Calculated properties

Compound  Symmetry  Theory  Result
Ag3UI2Br6  C2/m  r²SCAN+U  electron density-of-states effective mass 9.1 m_0; effective density of states for electrons at T = 300 K 6.9e+20 cm^-3; energy of the next same-spin conduction band above the lowest conduction band 0.00 eV; hole effective mass 1.3 m_0; valence band DOS mass 1.4 m_0; hole effective density of states (Nv) at 300 K 4.1e+19 cm^-3
Mg2(SeO3)F2  Pnma, No. 62  r²SCAN  electron density-of-states effective mass 4.8 m_0; effective density of states for electrons at T = 300 K 2.7e+20 cm^-3; gap to the next-higher conduction band 0.00 eV; hole effective mass 5.3 m_0; valence band DOS mass 8.9 m_0; hole effective density of states (Nv) at 300 K 6.7e+20 cm^-3
rubidium silver rhodium chloride (Rb2AgRhCl6)  Fm-3m, No. 225  r²SCAN+rVV10  electron density-of-states effective mass 0.98 m_0; effective density of states for electrons at T = 300 K 2.4e+19 cm^-3; gap to the next-higher conduction band 1.76 eV; hole effective mass 3.2 m_0; valence band DOS mass 13 m_0; hole effective density of states (Nv) at 300 K 1.2e+21 cm^-3
CaAs2O6  C2/c, No. 15  r²SCAN  electron density-of-states effective mass 0.46 m_0; effective density of states for electrons at T = 300 K 7.9e+18 cm^-3; gap to the next-higher conduction band 1.48 eV; hole effective mass 2.0 m_0; valence band DOS mass 3.2 m_0; hole effective density of states (Nv) at 300 K 1.4e+20 cm^-3
CuNb2O6  P-1  r²SCAN  electron density-of-states effective mass 9.2 m_0; effective density of states for electrons at T = 300 K 6.9e+20 cm^-3; energy of the next same-spin conduction band above the lowest conduction band 1.65 eV; hole effective mass 4.0 m_0; valence band DOS mass 6.2 m_0; hole effective density of states (Nv) at 300 K 3.9e+20 cm^-3
sodium cobalt gallium oxide (Na3CoGa3O8)  R-3m, No. 166  r²SCAN+U  electron density-of-states effective mass 1.6 m_0; effective density of states for electrons at T = 300 K 5e+19 cm^-3; energy of the next same-spin conduction band above the lowest conduction band 0.63 eV; opposite-spin CB edge relative to the overall CB minimum 0.27 eV; hole effective mass 2.5 m_0; valence band DOS mass 5.4 m_0
C12H12N6O8  P21/c, No. 14  r²SCAN+rVV10  electron density-of-states effective mass 4.8 m_0; effective density of states for electrons at T = 300 K 2.6e+20 cm^-3; gap to the next-higher conduction band 0.00 eV; hole effective mass 35 m_0; valence band DOS mass 20 m_0; hole effective density of states (Nv) at 300 K 2.2e+21 cm^-3
barium cerium copper selenide (BaCeCuSe3)  Cmcm, No. 63  r²SCAN+rVV10  electron density-of-states effective mass 0.72 m_0; effective density of states for electrons at T = 300 K 1.5e+19 cm^-3; energy of the next same-spin conduction band above the lowest conduction band 0.35 eV; valence band DOS mass 31 m_0; hole effective density of states (Nv) at 300 K 4.3e+21 cm^-3; energy offset ΔE to the next same-spin valence band 0.00 eV